Calculated properties

| crystal | space group | case | functional | remark | result |
|---|---|---|---|---|---|
| Sc3Zr | P4/mmm | (110) surface, 11.3 Å film | vdW-DF2 | doubtful: it includes the strain energy of another functional's geometry | surface energy 1.12 J/m2 |
| (1 0 0)-oriented tetragonal Fe1 La1 Si3 surface | I4mm | 4.1 Å slab | HSE06 | - | theoretical band gap 0.00 eV |
| orthorhombic Ge1 Si2 | Pmna | Co dopant on a Si site (next to 4 Si), on 1 of 16 sublattice sites | BLYP | - | theoretical gap between filled and empty levels 0.000 eV |
| ilmenite-type ZnGeO3 | R-3 | - | LDA | - | hole mass (harmonic mean over directions) 2.080 m_e |
| rhombohedral Cs$_4$PbBr$_6$ | - | Bi dopant on a Pb site, on 1 of 4 sublattice sites | r2SCAN+rVV10 | doubtful: it includes the strain energy of another functional's geometry | substitution energy 2.47 eV |
| Sr2Cu2CoO2Se2 | I4/mmm | Mn substituting for Cu, 1 in 8 | PBEsol | - | lattice constant a 3.871 Å; lattice constant c 19.52 Å; mean distance from the doped site to its 8 nearest neighbours 2.635 Å; change in volume per atom 1.535 % |
| cubic Au12 Ge1 | Im-3 | - | PET-OMat-S (machine-learned potential) | - | lowest optical phonon at the zone centre (negative if imaginary) 24.01 cm⁻¹ |
| AuCu5Zn2 | Pbam | Ag substituting for Au, 1 in 4 | r2SCAN | - | lattice constant a 5.294 Å; lattice constant b 10.51 Å; lattice constant c 3.659 Å; mean distance from the doped site to its 12 nearest neighbours 2.660 Å; change in volume per atom -0.099 % |
| tetragonal Co2 Fe13 Pt1 | P4/mmm | - | PBEsol | - | formation energy -0.01 eV/atom |
| (0 1 0)-oriented monoclinic Bi3 In1 S6 surface | P2$_1$/m | 4.0 Å slab | HSE06 | - | electron affinity 3.89 eV |
| orthorhombic As3 S1 Sc4 | Cmmm | neutral S-on-As antisite defect (site 1 of 2), 32 atoms/cell | PBEsol | - | density of states within about 0.4 eV of the Fermi level 0.293 states/eV per atom |
| (0 0 1)-oriented tetragonal Au2 Nb2 V1 surface | I4/mmm | 7.6 Å slab | PBEsol | - | work function 4.89 eV |
| Pt3In4 | R-3m | - | r2SCAN | - | density of states within about 0.4 eV of the Fermi level 0.400 states/eV per atom |
| monoclinic Al1 Te1 | C2/m | 2D sheet, 1 ML | rev-vdW-DF2 | - | electron affinity 3.31 eV |
| Mn3Pt | Pm-3m | Ru substituting for Mn, 4.17% Ru | PBEsol | doubtful | density of states within about 0.4 eV of the Fermi level 0.851 states/eV per atom; spin polarisation near the Fermi level -2.27 %; largest spin moment on one atom 2.727 μB |
| cubic Ba2 Ni1 O6 U1 | Fm-3m | - | HSE06 | - | shear modulus (Hill average) 57.83 GPa; Young's modulus (Hill average) 150.1 GPa; elastic constant C11 189.0 GPa; elastic constant C12 90.71 GPa; elastic constant C44 64.46 GPa; largest spin moment on one atom 1.716 μB |